Simulation summary

When strontium magnesium bromide (Sr2MgBr6) (No. 14) is calculated with r²SCAN+rVV10, the effective mass of electrons along the crystallographic b axis is 0.30 mₑ, the electron effective mass at 15° from [10−1] is 0.31 mₑ and the electron effective mass at 20° from [101] is 0.33 mₑ. We ran r²SCAN+rVV10 on C14H7N3O6 (P2/c) and found that its electron eff. mass (26° off the (100) normal) is 1.8 mₑ and its electron effective mass at 4° from [10−1] is 2.5 mₑ.